Calculated properties

r²SCAN predicts that GeSbTe2 (space group R-3m, no. 166) has a planar-surface α_s of 16 %, a quasi-static Q_LSPR (−ε_1/ε_2) at 300 nm of 3.26, a R at 300 nm of 82 %, a visible light transmittance of a film 10 nm thick of 16 % and a variation of reflectance R with polarisation at 300 nm of 4 points.

r2SCAN+rVV10 predicts that TiTaTe4 (space group P2/m) has a calculated bandgap energy of 0.00 eV.

r²SCAN gives Be2PtSe3 (space group P-4m2, no. 115) a net spin moment of 0.00 μ_B/atom.

r²SCAN predicts that Pd4InPbBi2 (space group Cm) has a planar-surface α_s of 32 %, a quasi-static Q_LSPR (−ε_1/ε_2) at 800 nm of 0.42, a R at 800 nm of 69 % and a visible light transmittance of a film 10 nm thick of 20 %.

r2SCAN+rVV10 predicts that Mg3AsP (space group R-3, no. 148) has a calculated Kane parameter E_p for the transition across the lowest direct bandgap of 0.00 eV and a calculated energy of the absorption threshold above the fundamental gap of 0.62 eV.

isotropic Eliashberg theory in PBEsol gives Ca2AlGe2 (space group P4/mbm, no. 127) a superconducting critical temperature T_c from the isotropic Eliashberg equations of 6.6 K.

phonons alone in r2SCAN, at 300 K gives CoTe2 (space group P-3m1) a r2SCAN electron mean free path at 300 K of 6.7 nm.

r2SCAN, for the best-conducting or the mean polarisation gives HfMoSi (space group P4/nmm, no. 129) a lowest plasmon energy (best-conducting or mean polarization) of 20.22 eV.